{"formula": "Si(110), with one H on each top Si atom", "case": "GeCl4 adsorbed, 1.25 nm² cell", "xc": "transition-state theory on optB88-vdW//r2SCAN+rVV10", "remark": "not checked against measurements", "lg(k_des/s⁻¹), molecular desorption, T = 150 °C": 11.9, "lg(k_des/s⁻¹), molecular desorption, T = 250 °C": 12.6}